Calculated properties

Compound	Space group	Method	Static dielectric constant
O₂SrTl₂	P3̄m1, No. 164	DFT (r2SCAN)	19.4